Simulation summary

| Crystal | Symmetry | System | Functional | Result |
|---|---|---|---|---|
| wurtzite GaN | - | Zn replacing Ga, charge 0, spin 1/2, about Cs symmetry, nucleus: Ga with 4 N at 1.92 to 1.96 Å, 3.28 Å from the atom with the most spin | DD-PBE0 on HSE06 geometries | ⁶⁹Ga quadrupolar coupling constant CQ -7.42 MHz; spin density integrated over the atom's Voronoi cell 0.000 electrons |
| quartz (SiO₂) | P3₂21 | F at an interstitial site, charge 0, spin 1/2, about C1 symmetry, nucleus: O with 2 Si at 1.60 to 1.62 Å, 2.57 Å from the atom with the most spin | HSE | a_iso(¹⁷O) -11.7 MHz; electron–nuclear dipolar coupling constant T for ¹⁷O (A∥ = A_iso + 2T) -6.21 MHz; e²qQ/h for ¹⁷O -5.34 MHz; asymmetry of the EFG tensor 0.14; spin density integrated over the atom's Voronoi cell 0.032 electrons; s-orbital spin population in the atom's PAW sphere 0.002 electrons |